First-principles data

Ta2C (tantalum carbide) (P-3m1), K diffusion via vacancies, on Ta's site, paired with a vacancy of Ta | DFT (r2SCAN) | μ(K) at the transition state: 0 μ_B | relaxation volume at the saddle point: 5.5 Å3 | d_min(K-C) at the TS: 2.56 Å | d_min(K-Ta) at the TS: 2.79 Å
Ti5Si3 (titanium silicide) (P63/mcm), K_Si | DFT (r2SCAN) | local magnetic moment on K: 0.03 μ_B | relaxation volume: 14.1 Å3 | minimum K-Ti distance: 2.50 Å | minimum K-Si distance: 3.18 Å